Computed values

Q: What does detailed balance with unit sticking on optB88-vdW//rev-vdW-DF2 give for Al(N(CH$_{3}$)$_{2}$)2(CH$_{3}$) adsorbed at the Al termination of Al$_{3}$Ta(110) (remark: the same calculation in rev-vdW-DF2 missed its lab check on binding energies)?
A: The base-10 logarithm of the desorption rate constant in s⁻¹ at 400 °C is -0.8.

Task: estimate the DFT (r2SCAN) result for a nearest-neighbor C$_{O}$–W$_{Hf}$ pair in monoclinic HfO$_{2}$ (charge state +2, at the O site coordinated by 3 Hf at 2.04–2.14 Å) (remark: such values missed their lab check).
Answer: initial-state O 1s core-level shift ΔE$_{B}$ with respect to the perfect crystal for the atom at 3.3 Å from the defect centre 0.38 eV, initial-state O 1s core-level shift ΔE$_{B}$ with respect to the perfect crystal for the atom at 3.5 Å from the defect centre 0.45 eV, initial-state O 1s core-level shift ΔE$_{B}$ with respect to the perfect crystal for the atom at 3.7 Å from the defect centre 0.32 eV and initial-state O 1s core-level shift ΔE$_{B}$ with respect to the perfect crystal for the atom at 3.8 Å from the defect centre 0.54 eV

Q: What does r²SCAN with half a core hole give for an O atom (neighbours Ga at 1.87 Å (which has 4 O), Ga at 1.88 Å (5 O), Ga at 1.89 Å (4 O); 2.45 Å from the defect) at an O vacancy (charge 0; the missing O was bonded to 2 Ga and 1 Zn; nearest metals Ga at 1.3 Å, Zn at 1.8 Å, Ga at 2.4 Å, Ga at 2.9 Å and Zn at 3.5 Å) in amorphous Ga-Zn oxide (Ga:Zn = 5:1) (remark: such values missed their lab check; a learned potential made the glass)?
A: The O K-edge onset energy relative to that of the same atom in the defect-free cell is -0.44 eV and the O K-edge XAS centroid shift vs. the same atom in the defect-free structure is -0.24 eV.

Task: estimate the r²SCAN+rVV10 result for a loss peak (mostly the C-H stretch of CH bonded to two C and Ru) in the infrared difference spectrum (after less before, reacting groups only, field normal to the surface, 20 cm-1 line width) of the step O-Ru(C5H5)* + H2O + H2O → O-Ru(OH)* + CpH + H2O (earlier: RuCp2 binds at O-H and loses Cp as CpH) on (101) surface of α-cristobalite SiO$_{2}$ with 4.9 Q³ silanols/nm² (cell area 1.6 nm²) (remark: not checked against measurements; the product may have lower forms).
Answer: decrease in IR intensity per cell (single-line equivalent, matched by peak height) 1.9 km/mol

Task: estimate the RPBE//rev-vdW-DF2 result for Pt(CH3)2(CO)2 adsorbed on Si-terminated PtSi(011) (axes b < a < c) precovered with 3.8 N(CH3)2 per nm² (surface cell area 1.58 nm²) (remark: the same calculation in rev-vdW-DF2 missed its lab check on clean surfaces; it may split as it lands).
Answer: change in adsorption energy relative to the clean surface (positive = weaker binding) 1.66 eV

Q: What does r²SCAN+rVV10 give for WCl$_{5}$* on rutile TiO$_{2}$(110) fluorinated with 5.2 on-top and 5.2 bridging F per nm² (molecularly adsorbed at 0.87 per nm²) (remark: a self-trapped state could be lower; the gap nearly closes, so it's sensitive to the cell and method; the surface is metastable, as it has a lower form)?
A: The distortion energy of the surface on adsorption is 1.42 eV, the adsorbate deformation energy is 0.60 eV, the interaction energy of the deformed adsorbate and surface is -3.26 eV, the E$_{c}$^nl contribution to E$_{ads}$ is -0.50 eV, the ΔE$_{ZPE}$ on adsorption is 0.03 eV and the largest harmonic wavenumber of the adsorbed species is 421 cm⁻¹.

Task: estimate the HISS result for an Ir$_{Al}$ center in wurtzite AlN (P6$_{3}$mc) (spin magnetic moments of 1 and 2 μB in charge states +1 and 0, respectively).
Answer: configuration-coordinate difference ΔQ between the q = +1 and q = 0 equilibrium geometries 1.39 amu^½ Å and maximum atomic displacement between charge states +1 and 0 0.12 Å

Q: What does r²SCAN+rVV10 give for ZB Al$_{0.67}$Sc$_{0.33}$N containing 8.33% zinc and 8.33% silicon (cation basis) (zero stress, one Al$_{24}$Sc$_{16}$Si$_{4}$Zn$_{4}$N$_{48}$ special quasirandom structure (SQS))?
A: The average effective coordination number of Al is 4.0, the average bond length of Al is 1.905 Å, the average effective coordination number of Sc is 3.9, the average bond length of Sc is 2.068 Å, the average effective coordination number of Zn is 3.9 and the average bond length of Zn is 2.043 Å.

Task: estimate the optB88-vdW//rev-vdW-DF2 result for Si(CH3)2 adsorbed on Pt(111) (remark: the same calculation in rev-vdW-DF2 missed its lab check).
Answer: formation energy taking CH$_{4}$(g), SiH$_{4}$(g) and H$_{2}$(g) as reference states -1.67 eV

Task: estimate the HSE06//r²SCAN+rVV10 result for initially bare tetragonal SrTiO3(001), TiO2-ended, after replacing 5.0 O per nm² by S (1.21 nm² surface cell) (remark: a rebuilt layer, which a real surface needn't reach).
Answer: HOMO level of the slab's upper half relative to vacuum -6.94 eV and conduction band edge of the slab's upper half on the absolute (vacuum) scale -4.22 eV

Q: What does PBEsol on HSE06 geometries give for a nearest-neighbor N$_{O}$–Na$_{Zn}$ pair in B4 ZnO (charge -1, spin 1/2, about C3v symmetry, nucleus: Zn with 1 N at 1.93 Å and 3 O at 1.98 to 2.01 Å, 1.93 Å from the atom with the most spin, mean of 3 alike)?
A: The ⁶⁷Zn electric quadrupole coupling e²qQ/h is -16.0 MHz and the net spin within the atom's Voronoi cell is 0.020 electrons.

Task: estimate the r²SCAN+rVV10//rev-vdW-DF2 result for the elementary step AlH(CH$_{3}$)$_{2}$Cl* + * → AlH(CH$_{3}$)$_{2}$* + Cl* on NiAl(100) with Al termination (remark: the same calculation in rev-vdW-DF2 missed its lab check; a bond is so stretched that an adsorbate may be little more than its pieces).
Answer: intrinsic activation energy of the surface step, from the adsorbed reactant 0.09 eV

Q: What does hybrid DFT (HSE06) give for gallium-doped wurtzite Zn$_{0.67}$Mg$_{0.33}$O (4.17% of the cation sites) with 2.08% compensating cation vacancies (σ = 0, monodomain, single SQS configuration, Zn$_{29}$Mg$_{16}$Ga$_{2}$O$_{48}$) (remark: not checked against measurements)?
A: The piezoelectric constant e$_{33}$ is 1.35 C/m², the piezoelectric constant e$_{31}$ is -0.59 C/m², the piezoelectric constant e$_{15}$ is -0.41 C/m² and the substrate-clamped piezoelectric coefficient (e$_{31}$,f) is -1.28 C/m².

Task: estimate the DFT (r2SCAN) result for a nearest-neighbor Al$_{La}$–Hf$_{La}$ pair in A-La$_{2}$O$_{3}$ (charge -1, atom: Al with 4 O at 1.77 to 1.84 Å, 1 Hf at 3.14 Å and 2 La at 3.23 Å, part of the defect).
Answer: net Bader charge on Al in the ground state 2.44 e

Task: estimate the CCSD(T)//ωB97X-D3(BJ) result for the gas-phase dissociative electron attachment e⁻ + Rh(NMe2)2 → Rh(NMe2) + NMe2⁻ (remark: not checked against measurements).
Answer: E$_{th}$ (thermochemical, 0 K) 2.47 eV

Q: What does DFT (r2SCAN) give for Ge on Ga's site next to interstitial N in wurtzite GaN (P63mc) (net spin 1 μB at charge +1 and 0 μB at charge 0) (remark: the carrier changes its orbital on the way; such barriers missed their lab check, and real ones can be far lower)?
A: The classical barrier to electron trapping by the defect in charge state +1, from configuration-coordinate curves is 0.05 eV, the nonradiative electron capture barrier in the Marcus approximation, charge state +1 before capture is 0.04 eV and the Marcus-theory energy barrier to hole capture, initial charge 0 is 0.10 eV.

Q: What does DD-PBE0 on HSE06 geometries give for a nearest-neighbor Si$_{Ga}$–V$_{As}$ pair in zincblende GaAs (net charge +1, electron spin 1/2, roughly Cs local symmetry) (remark: this charge is never the stable one)?
A: The total spin population on the As atoms is 0.35 electrons, the total spin population on the Ga atoms is 0.26 electrons and the total spin population on the Si atoms is 0.39 electrons.

Q: What does DFT (PBEsol) give for the band of the umbrella of CH3 bonded to Si (one mode per cell) at the reacting site after the step SiH3CH3(g) → SiH2CH3* + H* (at the two atoms of one dimer (bare Si and bare Si)) on clean Si$_{0.25}$Ge$_{0.75}$(001)-(2×1) surface (cell area 2.5 nm²) (remark: the product may have lower forms)?
A: The harmonic wavenumber is 1204 cm⁻¹.

Q: What does DFT (r2SCAN) give for Gd-doped, O-deficient tetragonal HfO$_{2}$ (P42/nmc) with Gd on 6.25% of cation sites and compensating vacancies on 1.56% of O sites (in-plane lattice fixed to the polar phase's (001) plane at -2% biaxial strain, most stable orientation of this phase, one Hf$_{30}$Gd$_{2}$O$_{63}$ special quasirandom structure) (remark: the same calculation in r2SCAN+rVV10 missed its lab check)?
A: The energy relative to the polar o-phase (Pca2_1) film is 39.5 meV per formula unit.

Q: What does DFT (PBEsol) give for the band of the Hf-N stretch of N bonded to two C and Hf (mixed with the rock of CH3 bonded to C; the highest in wavenumber of 3 such; one mode per cell) at the reacting site after the step O-H* + Hf(NEtMe)4 → O-Hf(NEtMe)3* + HNEtMe on Ge(100)-(2×1) with 0.5 ML OH and 0.5 ML H (one of each on every dimer, OH all on one side of the row) (cell area 1.3 nm²) (remark: the product may have lower forms)?
A: The mean bond length ⟨r⟩ of the stretching bonds is 2.016 Å.

Task: estimate the ωB97M-V//r²SCAN+rVV10 result for WCl5 adsorbed on Si(111), with one Cl on each top Si atom (coverage 0.87 per nm², intact) (remark: not checked against measurements).
Answer: ΔE$_{ads}$ (negative means binding) -0.42 eV

Q: What does DLPNO-CCSD(T)/CBS//B3LYP-D4 plus ωB97M-V/SMD solvation give for the aqueous-phase reaction of HF with SiH$_{2}$(SiH$_{3}$)-SiH$_{3}$ (Si cluster model) that breaks the Si-Si bond (with 1 more explicit water and 1 M etchant, adduct-forming associative path) (remark: this method missed its lab check; the change with temperature is unreliable)?
A: The log10(k$_{Eyring}$/s⁻¹) per bond at 80 °C with 1 mol/L etchant is -12.8.

Q: What does DFT (r2SCAN) give for substitutional C at the Si site near the interface between SiO$_{2}$ and the polar faces of 4H-SiC (1.3 Å into the amorphous SiO2 from interface 2, the C face, (000-1), of 4H-SiC against SiO2, at a site bonded to 4 O, Fermi level at the VBM of 4H-SiC, against graphite and Si) (remark: one site in one model; includes a wider rearrangement of the stack; involves a charge that breaks a bond of the interface's own; not checked against measurements)?
A: The E$_{f}$ (q = -2) is 10.48 eV.

Q: What does r²SCAN with half a core hole give for an O atom (neighbours Zn at 1.97 Å (which has 4 O), In at 2.07 Å (5 O), Zn at 2.08 Å (5 O)) in a-In-Zn-O (cation ratio In:Zn = 1:5) (sample 6, generated by quenching, no defect introduced, smeared by 1 eV, energy axis anchored to the peak position measured for ZnO) (remark: such values missed their lab check; a learned potential made the glass)?
A: The O K-edge absorption onset at a cross section of 0.25 Mb is 530.92 eV, the center of mass of the O K-edge XAS spectrum between 528 and 548 eV is 538.16 eV, the energy position of peak 1 of 5 in the O K-edge X-ray absorption near-edge structure is 533.5 eV, the energy of the 2nd of 5 peaks in the O K-edge XANES is 535.5 eV, the O K-edge photoabsorption peak location (no. 3 of 5) is 537.8 eV and the energy of the 4th of 5 peaks in the oxygen K-edge X-ray absorption spectrum is 539.3 eV.

Q: What does DFT-LDA give for the P21/c monoclinic phase of ZrO$_{2}$ with Mg dopants on 3.12% of cation sites and Ta co-dopants on 6.25% (zero stress, one Zr$_{29}$Ta$_{2}$MgO$_{64}$ special quasirandom structure (SQS)) (remark: not checked against measurements)?
A: The shortest cell edge in the pseudocubic setting is 5.069 Å, the b$_{pc}$ (a$_{pc}$ ≤ b$_{pc}$ ≤ c$_{pc}$) is 5.165 Å and the largest pseudocubic lattice parameter is 5.231 Å.

Task: estimate the r²SCAN+rVV10//rev-vdW-DF2 result for SiCl$_{2}$F* → SiClF* + Cl* on the Mo/Si-terminated (110) surface of tetragonal MoSi$_{2}$ (remark: not checked against measurements).
Answer: energy of reaction with all species adsorbed separately -0.25 eV

Task: estimate the rev-vdW-DF2 result for a two-layer ZrSSe on SnSe$_{2}$ heterostructure in the AbC AcB stacking, with S-Zr-Se sequence from the bottom in the top layer (stacking listed bottom to top, anions in uppercase, layers strained to a common in-plane lattice constant) (remark: not checked against measurements; sensitive to the choice of valence shells).
Answer: distance from the top atomic plane of the lower layer to the bottom atomic plane of the upper layer 3.057 Å

Task: estimate the DFT (r2SCAN) result for a Zr$_{i}$ center in α-quartz GeO$_{2}$ (in the lowest-energy configuration along its migration path) (remark: a rival form or path lies close; an unsure charge correction; not checked against measurements).
Answer: charge-state +4 relaxation volume, Fermi level pinned to the valence band edge -7.2 Å^3 and trace of the relaxation volume tensor for q = +4, E$_{F}$ at the CBM 19.5 Å^3

Task: estimate the transition-state theory on RPBE//r²SCAN+rVV10 result for the etch step SOCl2(g) → Cl (on 1 Zn) + SOCl (on 1 S) (SOCl2 breaking its S-Cl bond) on bare cubic zinc-blende ZnS(110) (1.22 nm² surface cell) (remark: not checked against measurements; the saddle may be that of another motion).
Answer: log10 of the reaction rate per free site (s⁻¹) from the gas at 1 Torr and 25 °C -8.9, log10 of the reaction rate per free site (s⁻¹) from the gas at 1 Torr and 250 °C -4.6 and log10 of the reaction rate per free site (s⁻¹) from the gas at 1 Torr and 600 °C -2.2

Q: What does r²SCAN + transition-state theory give for H_i in a-Sn-Zn-O (Sn:Zn = 1:1) (155-atom model no. 3) (remark: a learned potential made the glass; the activation energy is too high, to judge by measurements on In-Ga-Zn oxides)?
A: The log10 defect diffusivity (cm²/s), 100 °C, E$_{F}$ at conduction band minimum, trapping at q = -1 is -15.6, the log10 defect diffusivity (cm²/s), 200 °C, E$_{F}$ at conduction band minimum, trapping at q = -1 is -12.8, the log10 defect diffusivity (cm²/s), 300 °C, E$_{F}$ at conduction band minimum, trapping at q = -1 is -11.0 and the log10 defect diffusivity (cm²/s), 400 °C, E$_{F}$ at conduction band minimum, trapping at q = -1 is -9.7.

Q: What does RPBE give for a 3-atom Re cluster on bare CoSi2(111), ending in a Si-Co-Si trilayer (lowest form found, unreacted with the surface) (remark: the same calculation in r2SCAN+rVV10 missed its lab check; rests on an intact structure that is metastable against reacting with the surface)?
A: The average adatom–adatom binding energy per atom of the cluster, isolated-adatom reference (positive = attractive) is -0.92 eV, the binding energy of one atom to the rest of the adsorbed cluster, relative to an isolated adatom (positive if bound) is 0.33 eV, the excess energy per atom relative to the bulk metal is 1.56 eV and the per-atom atomisation energy of the adsorbed cluster into gas-phase atoms, leaving the clean slab is 5.48 eV.

Q: What does r²SCAN+rVV10 on rev-vdW-DF2 geometries give for an ordered monolayer of the sulfonic acid C8H18O3S (R-SO3H → RSO3* + ½ H2, R = octyl) on bare (111)-oriented aluminum surface (coverage 4.84 molecules nm⁻², 1 per surface cell) (remark: not checked against measurements)?
A: The WF of the uncoated surface is 4.21 eV.